Crystal; Symmetry; System; Theory; Remark; Result
amorphous oxide with a metal composition of In:Ga:Zn = 1:3:6; -; "Zn atom (bonded to 5 O; 3.39 Å from the defect) at interstitial H (charge -1; as H on metal; nearest metals Ga at 1.6 Å, Ga at 2.3 Å, Zn at 2.6 Å, Zn at 3.1 Å and Zn at 3.3 Å)"; r2SCAN; "such values missed their lab check; a learned potential made the glass; usually not the lowest form at this charge; the sign means little, as η is near 1"; "⁶⁷Zn quadrupole coupling C_Q (eQV_zz/h) 13.7 MHz; ηQ 0.93"
wurtzite zinc(II) oxide; #186; nitrogen-nitrogen pair (NO–NO), C1-symmetric defect with net charge +2; RPBE at r2SCAN's lattice; "the structure may be metastable in r2SCAN; the structure changed as it relaxed"; bond length r(N–N) in the defect center 1.126 angstrom
gallium(III) nitride; #186; WZ, isotropic in-plane tensile strain in (10-10), out-of-plane σzz = 0; r2SCAN; -; "Ga-N bond length (most elongated bond) under a biaxial strain of 10% 2.138 angstrom; Ga-N bond length (most elongated bond) under a biaxial strain of 12% 2.193 angstrom"
CsCl-structure RuAl(100) (Al-terminated) with one H_ads per cell; -; in-plane cell area 142 Å²; r2SCAN; "not checked against measurements; a wider cell would probably scatter more"; "k∥-conserving fraction of electron reflection 0.98; share of reflected electrons that change band 0.03"
two-atom system of uncharged Br and Mo in free space; -; lowest-energy state found, with respect to the isolated atoms; scalar-relativistic LDA; not checked against measurements; "interaction energy at a separation of 0.3 Å 9190.4 eV; interaction energy at a separation of 0.35 Å 6123.8 eV; interaction energy at a separation of 0.4 Å 4272.6 eV; interaction energy at a separation of 0.45 Å 3109.2 eV; interaction energy at a separation of 0.5 Å 2235.3 eV; interaction energy at a separation of 0.6 Å 1193.9 eV"
noncrystalline SiO2 surface with 4.1 OH per 100 Å²; -; "etch step (*O)2SiF2 + HF(g) + iPrOH(g) → (*O)SiF3 + *OH + CH3(CH(CH3)(OH))(g) (HF breaking the Si-O back bond, with iPrOH as the proton's relay; once the site has reacted with 1 HF), cleavage of the 1.61 Å bond of the Si initially coordinated by F at 1.57 and 1.58 Å and O at 1.60 and 1.61 Å, cell area 1.45 nm²"; HSE06-D3(BJ)//r2SCAN+rVV10; "r2SCAN+rVV10 missed its lab check on barriers; one patch of a glass that a learned potential made; one site of one small amorphous model; the surface is metastable, as it has a lower form"; "forward barrier from the adsorbed state 0.56 eV; transition-state energy minus the sum of the isolated reactant energies -0.94 eV; backward activation energy Ea,b (adsorbed products as reference) 0.31 eV; overall barrier height (greatest energy of any state above any preceding one, desorption steps included) 0.95 eV"
carbon; #227; copper on a lattice site (CuC), charge -2, spin 1/2, about Cs symmetry, nucleus: C with 3 C at 1.49 to 1.50 Å and 1 Cu at 1.79 Å, 1.79 Å from the atom with the most spin; DD-PBE0 on HSE06 geometries; -; "carbon-13 contact hyperfine coupling 85.7 MHz; anisotropic ¹³C HFC A_aniso (A∥ = A_iso + 2A_aniso) 34.4 MHz; Voronoi spin population of the atom 0.277 electrons"
amorphous Ga-Zn mixed oxide with a molar Ga-to-Zn ratio of 1:1; -; "O atom (bonded to 2 Ga and 1 Zn; 2.28 Å from the defect) at interstitial H (charge +1; as a hydroxyl; nearest metals Ga at 2.4 Å, Ga at 2.4 Å, Ga at 2.9 Å, Ga at 3.1 Å and Ga at 3.7 Å)"; r2SCAN; "such values missed their lab check; a learned potential made the glass"; "NQCC C_Q for ¹⁷O 4.22 MHz; ηQ 0.28"